Simulation summary

r²SCAN+D3(BJ) run on orthorhombic Li2ZrGeN2O2 [Pmm2] finished: average volume per atom = 9.9 Å3/atom
PBEsol+SOC run on trigonal MgScHf [P3m1] finished: average volume per atom = 22.4 Å3/atom
r²SCAN+rVV10 run on rhombohedral Ta2InC [R3m] finished: average volume per atom = 15.3 Å3/atom
optPBE-vdW run on Ag2ZnSiSe2S2 [C2] finished: average volume per atom = 23.3 Å3/atom